Simulation summary

| compound | symmetry | case | functional | calculated largest energy gap near the Fermi level [eV] | calculated occupied-unoccupied gap [eV] |
|---|---|---|---|---|---|
| tetragonal copper mercury aluminum sulfide (CuHg2AlS4) | I-4 | In_Hg center (site 2 of 2), site fraction 1/10 | HSE | 1.261 | 0.000 |
| tetragonal potassium actinium chloride (KAcCl4) | P4/mmm | Cs_K center, site fraction 1/4 | BEEF-vdW | 4.655 | 4.655 |